According to HSE, the point defect O_i in bixbyite In2O3 [Ia-3] (energetically preferred configuration in each charge state) (remark: not checked against measurements) has a lowest principal value of the elastic dipole (positive if it expands the crystal) (charge +2, Fermi level at the valence band top) of 7.1 eV, a middle principal value of the elastic dipole (positive if it expands the crystal) (charge +2, Fermi level at the valence band top) of 12.3 eV and a highest principal value of the elastic dipole (positive if it expands the crystal) (charge +2, Fermi level at the valence band top) of 17.4 eV.
At the HSE level, Vac_As-Vac_Al in zinc blende AlAs [F-43m] (energetically preferred configuration in each charge state) (remark: not checked against measurements) shows a lowest principal value of the elastic dipole (positive if it expands the crystal) (charge +1, Fermi level at the valence band top) of -0.9 eV, a middle principal value of the elastic dipole (positive if it expands the crystal) (charge +1, Fermi level at the valence band top) of 0.9 eV and a highest principal value of the elastic dipole (positive if it expands the crystal) (charge +1, Fermi level at the valence band top) of 4.6 eV.
At the HSE level, interstitial Cl in diamond cubic Si [Fd-3m] (in the lowest form on its migration path) (remark: the same calculation in r2SCAN missed its lab check) shows a lowest principal value of the elastic dipole (positive if it expands the crystal) (charge +1, Fermi level at the valence band top) of 5.0 eV, a middle principal value of the elastic dipole (positive if it expands the crystal) (charge +1, Fermi level at the valence band top) of 6.3 eV and a highest principal value of the elastic dipole (positive if it expands the crystal) (charge +1, Fermi level at the valence band top) of 26.4 eV.
According to r²SCAN, the point defect Ag_C in cubic C [Fd-3m] (energetically preferred configuration in each charge state) (remark: the spin is unsure) has a lowest principal value of the elastic dipole (positive if it expands the crystal) (charge +1, Fermi level at the valence band top) of 29.6 eV, a middle principal value of the elastic dipole (positive if it expands the crystal) (charge +1, Fermi level at the valence band top) of 42.8 eV and a highest principal value of the elastic dipole (positive if it expands the crystal) (charge +1, Fermi level at the valence band top) of 42.8 eV.
At the HSE level, the point defect Mg_Zn in wurtzite ZnO [P63mc] (energetically preferred configuration in each charge state) (remark: not checked against measurements) shows a lowest principal value of the elastic dipole (positive if it expands the crystal) (charge 0) of -0.5 eV, a middle principal value of the elastic dipole (positive if it expands the crystal) (charge 0) of -0.1 eV and a highest principal value of the elastic dipole (positive if it expands the crystal) (charge 0) of -0.1 eV.
According to GGA-PBEsol, Vac_Ga-Si_Ga in cubic GaP (at the lowest point of the migration energy curve) (remark: not checked against measurements) has a lowest principal value of the elastic dipole (positive if it expands the crystal) (charge -2, Fermi level at the valence band top) of -11.7 eV, a middle principal value of the elastic dipole (positive if it expands the crystal) (charge -2, Fermi level at the valence band top) of -11.1 eV and a highest principal value of the elastic dipole (positive if it expands the crystal) (charge -2, Fermi level at the valence band top) of -10.1 eV.
At the HSE level, the point defect Zr_i in ferroelectric orthorhombic HfO2 (at the lowest point of the migration energy curve) (remark: depends on the cell's size; a rival form or path lies close; not checked against measurements) shows a lowest principal value of the elastic dipole (positive if it expands the crystal) (charge +4, Fermi level at the valence band top) of 29.9 eV, a middle principal value of the elastic dipole (positive if it expands the crystal) (charge +4, Fermi level at the valence band top) of 39.5 eV and a highest principal value of the elastic dipole (positive if it expands the crystal) (charge +4, Fermi level at the valence band top) of 57.3 eV.
According to GGA-PBEsol, interstitial H in hcp Co [P63/mmc] (in the lowest form on its migration path) (remark: a rival form or path lies close; the same calculation in RPBE missed its lab check) has a lowest principal value of the elastic dipole (positive if it expands the crystal) of 2.2 eV, a middle principal value of the elastic dipole (positive if it expands the crystal) of 2.9 eV and a highest principal value of the elastic dipole (positive if it expands the crystal) of 2.9 eV.